Computed values

Within r2SCAN+rVV10, Ir on Cd's site in zinc-blende CdTe in F-43m is found to have a shortest Ir–Te separation, defect charge 0 of 2.65 angstrom, a displacement of Ir from the lattice site in charge state 0 of 0.07 angstrom, a shortest Ir–Te separation, defect charge -1 of 2.60 angstrom and a displacement of Ir from the lattice site in charge state -1 of 0.21 angstrom.